Simulation summary

* PbCa₃S₄ in I4₁32: r2SCAN+rVV10 ΔH_f -2.02 eV/atom
* CaPt8Cu18Ag4Zn in P4/mmm: r²SCAN computed band-gap energy 0.00 eV
* ThPd₁₂Ac₃S₁₆ in Fm3̄: r²SCAN V/N 19.9 A^3/atom
* CmGe26Si26P in R3m: r²SCAN D_calc 4.11 g/cc, energy relative to competing phases 97 meV per atom, cohesive energy 4.21 eV/atom
* CsGaSe2-mC64 in C2/c: the study of doping limits (r2SCAN, against HSE06's band edges) p-type doping limit relative to the valence band maximum -0.17 eV, depth of the n-type pinning level below the bottom of the conduction band 0.05 eV
* NbTaHfC₃ in C2/c: r²SCAN V/N 11.6 A^3/atom
* alpha-Se₄N₄, (111̄) slab: r2SCAN+rVV10 E_surf 0.18 J m-2
* WAgBa₂O₆ in I4/m: r²SCAN G 41 GPa, modulus of elasticity 110 GPa